Simulation summary

Q: What does DFT (r2SCAN) give for Ba5Mg4Zn4 (space group I4/m)?
A: The states at the Fermi level is 0.77 per eV per atom.

Task: estimate the DFT (r2SCAN) result for K3TlAc2O6 (space group #12).
Answer: mean Bader basin volume (K) 19.8 Å³, mean Bader basin volume (Tl) 17.8 Å³, mean Bader basin volume (Ac) 22.3 Å³ and mean Bader basin volume (O) 17.0 Å³

Task: estimate the r2SCAN+rVV10 result for Ba3P2S8 (space group P-3m1).
Answer: gap slope with pressure -43.7 meV/GPa, computed gap slope with log volume 1.73 eV, computed least direct gap slope with log volume 1.71 eV and hydrostatic bulk modulus 39.5 GPa

Q: What does r2SCAN+rVV10 give for Rb2NiS2 (space group #71)?
A: The electron density of states mass is 4.2 m_e, the effective density of conduction states at 300 K is 2.2e+20 per cm³, the distance to the next conduction band is 2.21 eV, the hole mass is 2.4 m_e, the hole density of states mass is 4.4 m_e and the effective density of valence states at 300 K is 2.4e+20 per cm³.